Calculated properties

the reaction SiCl2N(CH3)2* → SiClN(CH3)2* + Cl* on Si-terminated MnP-type RhSi(011) (axes b < a < c) by harmonic transition-state theory on optB88-vdW//rev-vdW-DF2 (remark: the same calculation in rev-vdW-DF2 missed its lab check on barriers) => log10(k1/s⁻¹), forward step, T = 200 °C 10.3, log10(k1/s⁻¹), forward step, T = 300 °C 10.7, log10(k1/s⁻¹), forward step, T = 400 °C 11.1, log10(k_rev/s⁻¹) at 300 °C, per site at unit coverages 6.6
reaction Ni(CH3CH(CH2)CH3)Cl* → Ni(CH3C(CH2)CH3)Cl* + H* on Al/Ni-terminated NiAl(110) by harmonic transition-state theory on r²SCAN+rVV10//rev-vdW-DF2 (remark: the same calculation in rev-vdW-DF2 missed its lab check on barriers; the barrier may be too low, as DFT didn't follow the whole path) => log10(k1/s⁻¹), forward step, T = 200 °C 9.2, log10(k1/s⁻¹), forward step, T = 300 °C 9.9, log10(k1/s⁻¹), forward step, T = 400 °C 10.4, log10(k_rev/s⁻¹) at 300 °C, per site at unit coverages 5.4